Computed values

compound, symmetry, system, functional, remark, result
rhombohedral VMo4, R-3m, "(0001) face, slab thickness = 17.9 Å", r2SCAN, -, density of states within about 0.2 eV of the Fermi energy 0.696 states/eV per atom
MgSc2Ge2, P4/mbm, -, r2SCAN, -, formation energy -0.79 eV per atom
ZrTiSi, I4/mmm, "(001) surface, 7.3 Å film", LDA, doubtful: it includes the strain energy of another functional's geometry, surface energy γ 1.96 J m⁻²
Pt4PdAu, P4/mmm, "(101) surface, 10.8 Å film", r2SCAN, -, mean nearest-neighbor separation 2.668 Å; separation of the film's two opposite outermost atomic planes 9.666 Å; minimum atomic pair distance r_min 2.570 Å
tetragonal TaMnIrRh, I-4m2, "Rh_Ir^{0} center, 32 atoms per supercell, pure elements as reference", GAM, doubtful: it includes the strain energy of another functional's geometry, energy of formation 0.09 eV
Nb4W3, C2/m, -, PBEsol, -, volume 16.6 A^3/atom
BaLa2Ru6Sb6, Fmmm, -, PBEsol, doubtful: it relaxed to a cell whose proportions differ from the given one's by over 8%, density of states within about 0.4 eV of the Fermi energy 0.534 states/eV per atom; excess enthalpy over a mechanical mixture of I4/mmm BaRu2Sb2 and I4/mmm LaRu2Sb2 13.73 meV/atom
tetragonal Ba2VS4, I4/mmm, "(001) face, slab thickness = 15.6 Å", PBEsol+DMFT, -, largest screened d-shell local moment in the paramagnetic phase 0.849 μ_B; largest instantaneous d-shell magnetic moment 1.905 μ_B; effective mass enhancement 1.718
monoclinic LaCoAl, P2_1/c, "(010) face, slab thickness = 8.8 Å", PBEsol, -, density of states within about 0.2 eV of the Fermi energy 0.780 states/eV per atom
monoclinic YAgS2, P2/m, -, PBEsol, -, calculated VBM–CBM gap 1.74 eV
tetragonal Ba2ScPd4Sb3, P-4m2, -, optB88-vdW, -, density of states within about 0.4 eV of the Fermi energy 0.568 states/eV per atom
orthorhombic Ba2AuZn3, Fmmm, "V_Ba^{0} center (next to 4 Au and 8 Zn), 36-atom simulation cell", PBEsol, -, density of states within about 0.4 eV of the Fermi energy 0.659 states/eV per atom
tetragonal LiMgBN2, I-4m2, -, r2SCAN, -, formation energy -1.08 eV per atom
In2Ga3As3Sb2, Cm, "(010) surface, 6.4 Å film", vdW-DF2, doubtful: it includes the strain energy of another functional's geometry, surface energy γ 0.41 J m⁻²
ZB gallium(III) arsenide, -, "Ti_Ga center, 1 out of 16", HSE06, doubtful: it includes the strain energy of another functional's geometry, substitutional energy 0.69 eV
hexagonal InSn3, P6_3/mmc, "(0001) face, slab thickness = 10.9 Å", HSE06, doubtful, density of states within about 0.2 eV of the Fermi energy 0.442 states/eV per atom